formula & space group & theory & result \\
\hline
PtZr$_2$Hf & Imm2 & r2SCAN & interband ε2 (0.5 eV) 111; interband ε2 (0.75 eV) 71; interband ε2 (1 eV) 50; interband ε2 (1.25 eV) 37; interband ε2 (1.5 eV) 28; interband ε2 (2 eV) 21 \\
ScCo6Ge4Si2 & P6/mmm & r2SCAN & interband ε2 (0.5 eV) 56; interband ε2 (0.75 eV) 34; interband ε2 (1 eV) 27; interband ε2 (1.25 eV) 31; interband ε2 (1.5 eV) 25; interband ε2 (2 eV) 9.4 \\
pyrite copper ditelluride & - & r2SCAN & interband ε2 (3 eV) 9.3; interband ε2 (5 eV) 9.0 \\
AlGa$_8$Sc$_2$ & P4/mmm & r2SCAN & interband ε2 (0.5 eV) 92; interband ε2 (0.75 eV) 72; interband ε2 (1 eV) 64; interband ε2 (1.25 eV) 54; interband ε2 (1.5 eV) 45; interband ε2 (2 eV) 36 \\
SnNiGd & Pnma & r2SCAN & interband ε2 (0.5 eV) 40; interband ε2 (0.75 eV) 24; interband ε2 (1 eV) 20; interband ε2 (1.25 eV) 18; interband ε2 (1.5 eV) 18; interband ε2 (2 eV) 16 \\
NiMoHf$_2$ & Fm$\bar{3}$m & r2SCAN & interband ε2 (0.5 eV) 85; interband ε2 (0.75 eV) 74; interband ε2 (1 eV) 72; interband ε2 (1.25 eV) 48; interband ε2 (1.5 eV) 33; interband ε2 (2 eV) 18 \\
RhNi$_4$La$_2$Ge$_3$ & P$\bar{4}$m2 & r2SCAN & interband ε2 (3 eV) 11; interband ε2 (5 eV) 7.9 \\
Cu$_2$SiSe$_3$ & Imm2 & r2SCAN & interband ε2 (3 eV) 6.4; interband ε2 (5 eV) 5.7 \\